| crystal | system | functional | remark | EB(O 1s) (adsorbate-free surface E_vac = 0, calibrated to one experimental line) [eV] | O 1s core-level shift with respect to the substrate line [eV] |
|---|---|---|---|---|---|
| α-cristobalite SiO2(101) slab with single (Q3) silanols at a coverage of 4.9 nm⁻² | surface O atom (bonded to H and Si, and to Al of the adsorbate; level with the adsorbate-free surface's top heavy atom) beside intact adsorbed Al(OEt)3, coverage 0.61 per nm² | HSE06 ΔSCF on r²SCAN+rVV10 geometries | its lab check passed, but had no case like this | 539.93 | 1.98 |
| hydroxylated monoclinic HfO2(-111), with 2.3 terminal OH and 2.3 bridging OH per nm² | surface O atom (bonded to H and Hf, and to Al of the adsorbate; 0.3 Å above the adsorbate-free surface's top heavy atom) beside intact adsorbed AlMeCl2, coverage 0.76 per nm² | HSE06 ΔSCF on r²SCAN+rVV10 geometries | its lab check passed, but had no case like this; a bond of the surface opens | 536.92 | 1.73 |